Computed values

GFN1-xTB (tight binding) run on Si₅C₇ [Pmm2, orthorhombic], As_Si defect (site 4 of 5), 1 in 20 finished: density of states N(E) averaged over approximately EF ± 0.4 eV = 0.116 states/eV per atom
vdW-DF3-opt1 run on ordered PbSe₀.₃₇₅Te₀.₆₂₅ [P2/m, monoclinic], Seᵢ× defect, 32-atom cell, from the pure elements (remark: doubtful: it includes the strain energy of another functional's geometry) finished: energy of formation = 1.3 eV
r2SCAN meta-GGA run on Ta3B2 [P4/mbm], (101) surface, 8.7 Å film finished: specific surface energy = 3.8 J/m2
r2SCAN meta-GGA run on CaFAt, nanosheet finished: length of lattice vector a = 4.065 Å, vertical distance between the top and bottom atoms = 5.997 Å
r2SCAN meta-GGA run on ordered In₀.₄Ga₀.₄Al₀.₂As [I4̄m2, tetragonal], (1 0 0)-oriented surface, 6.2 Å film finished: ionization potential = 5.1 eV
DFT (PBEsol) run on WV2IrO8 [Imm2] finished: longitudinal wave speed cL in a polycrystal = 6.735 km/s, polycrystalline transverse sound velocity = 3.482 km/s, ΘD (elastic) = 533.7 K
MACE-MPA-0 (machine-learned potential) run on CoNiInSb [P2₁, monoclinic], (1 0 0)-oriented surface, 19.4 Å film finished: specific surface energy = 0.5 J/m2
r2SCAN meta-GGA run on HfTiCu [P4/nmm, tetragonal] finished: atomic volume = 17 A^3/atom
r2SCAN meta-GGA run on HgPbO₃ [R3̄, rhombohedral] finished: atomic volume = 15 A^3/atom
r2SCAN meta-GGA run on SnSi6C [P3m1] (remark: doubtful) finished: density of states N(E) averaged over approximately EF ± 0.4 eV = 0.132 states/eV per atom
r2SCAN meta-GGA run on Pd₉Ni₂Au [P4/mmm, tetragonal], Pd_Au× defect, 48-atom cell finished: density of states N(E) averaged over approximately EF ± 0.4 eV = 1.158 states/eV per atom, spin polarization near EF = -50.10 %, M_tot per cell = 20.61 μ_B, largest single-site spin moment (m_max) = 1.112 μ_B
r2SCAN meta-GGA run on Y6AuSe5 [C2/m], (010) surface, 6.1 Å film (remark: doubtful: it includes the strain energy of another functional's geometry) finished: specific surface energy = 1.0 J/m2
r2SCAN meta-GGA run on paolovite (Pd₂Sn), Co_Sn defect, 1 in 8 finished: density of states N(E) averaged over approximately EF ± 0.4 eV = 0.352 states/eV per atom, spin polarization near EF = -12.69 %, M_tot per cell = 2.245 μ_B, largest single-site spin moment (m_max) = 2.180 μ_B
r2SCAN meta-GGA run on Ra2BiSb3O12 [C2] finished: me* = 0.54 mₑ
DFT-LDA run on LaAg₃Al [I4mm, tetragonal], (1 0 0)-oriented surface, 6.4 Å film finished: WF = 3.8 eV
r2SCAN meta-GGA run on Cs2LiTlCl6 [Fm-3m], neutral Cl vacancy, 30-atom cell (remark: doubtful) finished: M_tot per cell = 1 μ_B
OFR2 run on CSnPb₂ [Pmn2₁, orthorhombic] (remark: doubtful: it includes the strain energy of another functional's geometry) finished: ΔE_mix vs. Pmmn CPb₃ and Pmmn CSn₃ = 35.71 meV atom⁻¹
r2SCAN meta-GGA run on FeSi [Pm3̄m, cubic], Os_Fe defect, 3.12% Os finished: length of lattice vector a = 2.735 Å, mean dopant–neighbour distance over the 8 closest atoms = 2.435 Å, change in average atomic volume = 0.941 %
DFT (PBEsol) run on MnCo3Al4 [P4/mmm], (110) surface, 4.0 Å film finished: specific surface energy = 2.4 J/m2
HSE06 hybrid DFT run on discandium carbide (Sc₂C) [No. 164], Na-on-Sc substitution, 1 in 18 finished: energy of substitution = 2.5 eV
DFT (PBEsol) run on Li₂TeO₄ [P4₁22, tetragonal] finished: formation energy from the elements = -1.6 eV atom⁻¹
optB88-vdW run on PtNi₂Ga [I4̄m2, tetragonal], (1 0 0)-oriented surface, 3.7 Å film finished: density of states N(E) averaged over approximately EF ± 0.2 eV = 1.266 states/eV per atom
r2SCAN meta-GGA run on TaW₂Mo₂ [R3̄m, rhombohedral] finished: length of lattice vector a = 4.509 Å, lattice parameter c = 13.76 Å
r2SCAN meta-GGA run on YScB₄ [P6/mmm, hexagonal], V_Y× defect, 24-atom cell finished: average outward movement of the atoms coordinating the defect site = 0.005 Å, maximum atomic displacement in the host lattice = 0.033 Å